Within r2SCAN + SOC, monoclinic C₁₁H₁₃NO [P2₁, #4] is found to have a spin-orbit-induced spin splitting in the valence band of 0.00 meV and a conduction-electron spin splitting of 0.00 meV. Within r2SCAN + SOC, monoclinic Ag₄K₂Se₃ [C2/m, #12] is found to have a spin-orbit-induced spin splitting in the valence band of 0.00 meV, a VB spin-splitting coefficient α of 0.00 eV Å, a conduction-electron spin splitting of 0.00 meV and a spin-splitting parameter α of the conduction band of 0.00 eV Å. C14H15ClN2O [P-1] was studied in r2SCAN + SOC, where its spin-orbit-induced spin splitting in the valence band equals 0.00 meV, its VB spin-splitting coefficient α equals 0.00 eV Å, its conduction-electron spin splitting equals 0.00 meV and its spin-splitting parameter α of the conduction band equals 0.00 eV Å. Within r2SCAN + SOC, trigonal AgLi₄Br₅ [P3m1, #156] is found to have a spin-orbit-induced spin splitting in the valence band of 0.00 meV, a conduction-electron spin splitting of 0.00 meV and a spin-splitting parameter α of the conduction band of 0.07 eV Å. Within r2SCAN + SOC, Ca2I3Cl [C2/m] is found to have a spin-orbit-induced spin splitting in the valence band of 0.00 meV, a VB spin-splitting coefficient α of 0.00 eV Å, a conduction-electron spin splitting of 0.00 meV and a spin-splitting parameter α of the conduction band of 0.00 eV Å. Within r2SCAN + SOC, orthorhombic LaI₂Br [Cmcm, #63] is found to have a spin-orbit-induced spin splitting in the valence band of 0.00 meV, a VB spin-splitting coefficient α of 0.00 eV Å, a conduction-electron spin splitting of 0.00 meV and a spin-splitting parameter α of the conduction band of 0.00 eV Å. Within r2SCAN + SOC, tetragonal CdK₂GeTe₄ [I4̄2m, #121] is found to have a spin-orbit-induced spin splitting in the valence band of 0.00 meV, a conduction-electron spin splitting of 3 meV and a spin-splitting parameter α of the conduction band of 0.13 eV Å. Within r2SCAN + SOC, monoclinic lithium yttrium polyphosphate [C2/c, #15] is found to have a spin-orbit-induced spin splitting in the valence band of 0.00 meV, a VB spin-splitting coefficient α of 0.00 eV Å, a conduction-electron spin splitting of 0.00 meV and a spin-splitting parameter α of the conduction band of 0.00 eV Å. Within r2SCAN + SOC, CuAsSe2 [Pnma] is found to have a spin-orbit-induced spin splitting in the valence band of 0.00 meV, a VB spin-splitting coefficient α of 0.00 eV Å, a conduction-electron spin splitting of 0.00 meV and a spin-splitting parameter α of the conduction band of 0.00 eV Å. Within r2SCAN + SOC, rhombohedral TlLi₂SbBr₆ [R3̄, #148] is found to have a spin-orbit-induced spin splitting in the valence band of 0.00 meV, a VB spin-splitting coefficient α of 0.00 eV Å, a conduction-electron spin splitting of 0.00 meV and a spin-splitting parameter α of the conduction band of 0.00 eV Å. orthorhombic Th₂BeBaN₄ [Cmcm, #63] was studied in r2SCAN + SOC, where its spin-orbit-induced spin splitting in the valence band equals 0.00 meV, its VB spin-splitting coefficient α equals 0.00 eV Å, its conduction-electron spin splitting equals 0.00 meV and its spin-splitting parameter α of the conduction band equals 0.00 eV Å. Within r2SCAN + SOC, rhombohedral ZnGeSe₂ [R3m, #160] is found to have a spin-orbit-induced spin splitting in the valence band of 87 meV, a conduction-electron spin splitting of 0.00 meV and a spin-splitting parameter α of the conduction band of 0.15 eV Å. Within r2SCAN + SOC, monoclinic NpLaNa₂O₆ [P2₁/c, #14] is found to have a spin-orbit-induced spin splitting in the valence band of 0.00 meV, a VB spin-splitting coefficient α of 0.00 eV Å, a conduction-electron spin splitting of 0.00 meV and a spin-splitting parameter α of the conduction band of 0.00 eV Å. Within r2SCAN + SOC, triclinic C₉H₁₈N₂O₃S [P1̄, #2] is found to have a spin-orbit-induced spin splitting in the valence band of 0.00 meV, a VB spin-splitting coefficient α of 0.00 eV Å, a conduction-electron spin splitting of 0.00 meV and a spin-splitting parameter α of the conduction band of 0.00 eV Å. Within r2SCAN + SOC, monoclinic YSiS₃ [P2₁/c, #14] is found to have a spin-orbit-induced spin splitting in the valence band of 0.00 meV, a VB spin-splitting coefficient α of 0.00 eV Å, a conduction-electron spin splitting of 0.00 meV and a spin-splitting parameter α of the conduction band of 0.00 eV Å. Within r2SCAN + SOC, trigonal MgBiCsBr₆ [P312, #149] is found to have a spin-orbit-induced spin splitting in the valence band of 120 meV and a conduction-electron spin splitting of 270 meV. Within r2SCAN + SOC, rhombohedral Nb₂CuLiO₆ [R3, #146] is found to have a spin-orbit-induced spin splitting in the valence band of 23 meV, a VB spin-splitting coefficient α of 0.12 eV Å and a conduction-electron spin splitting of 40 meV. C10H18I2O4Sn [C2/c] was studied in r2SCAN + SOC, where its spin-orbit-induced spin splitting in the valence band equals 0.00 meV, its VB spin-splitting coefficient α equals 0.00 eV Å, its conduction-electron spin splitting equals 0.00 meV and its spin-splitting parameter α of the conduction band equals 0.00 eV Å. Within r2SCAN + SOC, Na4AgBr5 [R-3m] is found to have a spin-orbit-induced spin splitting in the valence band of 0.00 meV, a VB spin-splitting coefficient α of 0.00 eV Å, a conduction-electron spin splitting of 0.00 meV and a spin-splitting parameter α of the conduction band of 0.00 eV Å. Within r2SCAN + SOC, triclinic C₁₀H₁₂N₂O₄S [P1̄, #2] is found to have a spin-orbit-induced spin splitting in the valence band of 0.00 meV, a VB spin-splitting coefficient α of 0.00 eV Å, a conduction-electron spin splitting of 0.00 meV and a spin-splitting parameter α of the conduction band of 0.00 eV Å. rhombohedral Na₂HfB₂O₆ [R3̄, #148] was studied in r2SCAN + SOC, where its spin-orbit-induced spin splitting in the valence band equals 0.00 meV, its VB spin-splitting coefficient α equals 0.00 eV Å, its conduction-electron spin splitting equals 0.00 meV and its spin-splitting parameter α of the conduction band equals 0.00 eV Å. Ag3(PF6)Cl2 [C2/m] was studied in r2SCAN + SOC, where its spin-orbit-induced spin splitting in the valence band equals 0.00 meV, its VB spin-splitting coefficient α equals 0.00 eV Å, its conduction-electron spin splitting equals 0.00 meV and its spin-splitting parameter α of the conduction band equals 0.00 eV Å. Within r2SCAN + SOC, rhombohedral SnAg₂SrBr₆ [R3̄, #148] is found to have a spin-orbit-induced spin splitting in the valence band of 0.00 meV, a VB spin-splitting coefficient α of 0.00 eV Å, a conduction-electron spin splitting of 0.00 meV and a spin-splitting parameter α of the conduction band of 0.00 eV Å. monoclinic Ag₂SiTe₃ [P2₁/c, #14] was studied in r2SCAN + SOC, where its spin-orbit-induced spin splitting in the valence band equals 0.00 meV, its VB spin-splitting coefficient α equals 0.00 eV Å, its conduction-electron spin splitting equals 0.00 meV and its spin-splitting parameter α of the conduction band equals 0.00 eV Å. Within r2SCAN + SOC, orthorhombic Cs₅Br₄Cl [Immm, #71] is found to have a spin-orbit-induced spin splitting in the valence band of 0.00 meV, a VB spin-splitting coefficient α of 0.00 eV Å, a conduction-electron spin splitting of 0.00 meV and a spin-splitting parameter α of the conduction band of 0.00 eV Å. Within r2SCAN + SOC, Sr3ScAs3 [Pnma] is found to have a spin-orbit-induced spin splitting in the valence band of 0.00 meV, a VB spin-splitting coefficient α of 0.00 eV Å, a conduction-electron spin splitting of 0.00 meV and a spin-splitting parameter α of the conduction band of 0.00 eV Å. triclinic Au₂BaSiSeS₃ [P1, #1] was studied in r2SCAN + SOC, where its spin-orbit-induced spin splitting in the valence band equals 17 meV, its VB spin-splitting coefficient α equals 0.30 eV Å, its conduction-electron spin splitting equals 7 meV and its spin-splitting parameter α of the conduction band equals 0.21 eV Å. monoclinic ZrLi₂K₂S₄ [C2/m, #12] was studied in r2SCAN + SOC, where its spin-orbit-induced spin splitting in the valence band equals 0.00 meV, its VB spin-splitting coefficient α equals 0.00 eV Å, its conduction-electron spin splitting equals 0.00 meV and its spin-splitting parameter α of the conduction band equals 0.00 eV Å. Within r2SCAN + SOC, K(HF)(H2PO4) [P21/c] is found to have a spin-orbit-induced spin splitting in the valence band of 0.00 meV, a VB spin-splitting coefficient α of 0.00 eV Å, a conduction-electron spin splitting of 0.00 meV and a spin-splitting parameter α of the conduction band of 0.00 eV Å. Within r2SCAN + SOC, triclinic C₅H₅N₂NaO₄ [P1̄, #2] is found to have a spin-orbit-induced spin splitting in the valence band of 0.00 meV, a VB spin-splitting coefficient α of 0.00 eV Å, a conduction-electron spin splitting of 0.00 meV and a spin-splitting parameter α of the conduction band of 0.00 eV Å. trigonal Pa₂RaS₆ [P3̄1m, #162] was studied in r2SCAN + SOC, where its spin-orbit-induced spin splitting in the valence band equals 0.00 meV, its VB spin-splitting coefficient α equals 0.00 eV Å, its conduction-electron spin splitting equals 0.00 meV and its spin-splitting parameter α of the conduction band equals 0.00 eV Å. Within r2SCAN + SOC, tetragonal strontium niobium oxynitride [I4cm, #108] is found to have a spin-orbit-induced spin splitting in the valence band of 30 meV and a conduction-electron spin splitting of 0.00 meV.